Calculated properties

a 3-atom Au cluster on bare Si(100), with buckled dimers (p(2×2)), lowest form found, unreacted with the surface by r²SCAN+rVV10 (remark: this method missed its lab check; may include a change of the surface itself; rests on an intact structure that is metastable against reacting with the surface) => island binding energy per atom with respect to well-separated adatoms (> 0 if bound) 0.01 eV, detachment energy of one atom to an isolated adatom -0.09 eV, E_form per atom (vs. bulk metal) 0.06 eV, average energy per atom needed to remove all atoms of the cluster from the surface to vacuum as free atoms 3.76 eV
Cu_5 on O-terminated TiN(111), O filling every site of the next N layer, lowest form found, unreacted with the surface by RPBE (remark: the same calculation in r2SCAN+rVV10 missed its lab check; an idealized termination) => island binding energy per atom with respect to well-separated adatoms (> 0 if bound) 0.76 eV, detachment energy of one atom to an isolated adatom 0.68 eV, E_form per atom (vs. bulk metal) 1.20 eV, average energy per atom needed to remove all atoms of the cluster from the surface to vacuum as free atoms 1.84 eV, energy cost of dividing into two surface-bound clusters with 3 and 2 atoms 1.01 eV
In_3 cluster adsorbed on the α-cristobalite SiO2(101) surface at a coverage of 4.9 single silanols/nm², lowest form found, unreacted with the surface by r²SCAN+rVV10 (remark: this method missed its lab check; may include a change of the surface itself) => island binding energy per atom with respect to well-separated adatoms (> 0 if bound) 0.59 eV, detachment energy of one atom to an isolated adatom 0.97 eV, average energy per atom needed to remove all atoms of the cluster from the surface to vacuum as free atoms 1.27 eV